First-principles data

We ran r2SCAN+rVV10 on the short-circuited WSi2/o-HfO2/WSi2 heterostructure (polar Pca2_1 phase, Si-terminated electrodes, all layers (001)-oriented) (8 cation planes thick, tetragonal WSi2 strained to fit the film, abrupt single-domain model, polarization counted from cubic fluorite, polarized from bottom to top, with one O moved from the film's outermost layer into the electrode at the bottom interface, one per 52 Å², neutral cell, planes counted from the interface that the polarization points away from) (remark: not checked against measurements) and found that its DOS at the Fermi level in cation layer 7 is 0.0066 per eV per cation and its DOS at the Fermi level in cation layer 8 is 0.083 per eV per cation.
When a shorted capacitor of polar (Pca21) ZrO2 (001) between W(110) electrodes (8 cation planes thick, bcc W strained to fit the film, abrupt single-domain model, polarization counted from cubic fluorite, with 1/2 O removed and 1/2 F added for each outermost cation at its top interface, polarized toward the top interface, planes counted from the interface that the polarization points away from) is calculated with r2SCAN+rVV10 (remark: not checked against measurements), the DOS at the Fermi level in cation layer 7 is 0.0089 per eV per cation and the DOS at the Fermi level in cation layer 8 is 0.20 per eV per cation.
We ran r2SCAN+rVV10 on (001)-oriented polar orthorhombic HfO2 (space group Pca2_1) between short-circuited (110)-oriented molybdenum electrodes (8 cation planes thick, bcc Mo strained to fit the film, abrupt single-domain model, polarization counted from cubic fluorite, polarized from bottom to top, with one O moved from the film's outermost layer into the electrode at the top interface, one per 79 Å², neutral cell, planes counted from the interface that the polarization points away from) (remark: not checked against measurements) and found that its DOS at the Fermi level in cation layer 7 is 0.010 per eV per cation and its DOS at the Fermi level in cation layer 8 is 0.20 per eV per cation.
We ran r2SCAN+rVV10 on a shorted capacitor of polar (Pca21) Hf0.5Zr0.5O2 (001) on Ti-ended TiN(111) and under Mo(110) (8 cation planes thick, ordered alloy, rock-salt TiN and bcc Mo strained to fit the film, abrupt single-domain model, polarization counted from cubic fluorite, polarized toward the top interface, planes counted from the interface that the polarization points away from) (remark: not checked against measurements) and found that its DOS at the Fermi level in cation layer 7 is 0.0089 per eV per cation and its DOS at the Fermi level in cation layer 8 is 0.15 per eV per cation.
We ran r2SCAN+rVV10 on a short-circuited Pt(111)/wurtzite Al0.67Sc0.33N(0001)/Pt(111) capacitor (8 cation planes thick, ordered alloy with zigzag chains of the rarer cation, fcc Pt strained to fit the film, abrupt single-domain model, with Sc in place of all the outermost cations at its top interface, polarized toward the top interface, planes counted from the interface that the polarization points away from) (remark: not checked against measurements) and found that its DOS at the Fermi level in cation layer 7 is 0.0033 per eV per cation and its DOS at the Fermi level in cation layer 8 is 0.023 per eV per cation.
When (001)-oriented polar orthorhombic ZrO2 (space group Pca2_1) between short-circuited (110)-oriented molybdenum electrodes (8 cation planes thick, bcc Mo strained to fit the film, abrupt single-domain model, polarization counted from cubic fluorite, with 1 O removed for each outermost cation at its top interface, polarized toward the top interface, planes counted from the interface that the polarization points away from) is calculated with r2SCAN+rVV10 (remark: not checked against measurements), the DOS at the Fermi level in cation layer 7 is 0.049 per eV per cation and the DOS at the Fermi level in cation layer 8 is 0.31 per eV per cation.
We ran r2SCAN+rVV10 on a shorted capacitor of wurtzite Al0.67Sc0.33N (0001) between Ru(0001) electrodes (8 cation planes thick, ordered alloy with zigzag chains of the rarer cation, hcp Ru strained to fit the film, abrupt single-domain model, with 1/3 N added for each outermost cation at its top interface, polarized away from the top interface, planes counted from the interface that the polarization points away from) (remark: not checked against measurements) and found that its DOS at the Fermi level in cation layer 7 is 0.013 per eV per cation and its DOS at the Fermi level in cation layer 8 is 0.049 per eV per cation.
We ran r2SCAN+rVV10 on a short-circuited TiN(111)/ZrO2(001)/TiN(111) capacitor with a polar Pca2_1 film and Ti-terminated electrodes (8 cation planes thick, rock-salt TiN strained to fit the film, abrupt single-domain model, polarization counted from cubic fluorite, with 1/2 F added for each outermost cation at its top interface, polarized away from the top interface, planes counted from the interface that the polarization points away from) (remark: not checked against measurements) and found that its DOS at the Fermi level in cation layer 7 is 0.11 per eV per cation and its DOS at the Fermi level in cation layer 8 is 0.36 per eV per cation.